Compound  Case  Method  Remark  Bond length d(Ta-H) [Å]  Shortest Ta–Ta bond length [Å]  Maximum Ta–Ta bond length [Å]  Tantalum–carbon bond distance to the adsorbate [Å]  Tantalum–silicon bond distance to the adsorbate [Å]
clean Ta(110) surface  surface Ta atom (bonded to H and 10 Ta, and to C and Si of the adsorbate; 0.2 Å above the adsorbate-free surface's top heavy atom; one of 2 alike) beside reacted SiMe3Cl (split into C3H9Si (on Ta) and Cl (on Ta)), coverage 0.81 per nm²  r²SCAN+rVV10  other products may be lower  2.17  2.79  3.37  2.66  2.79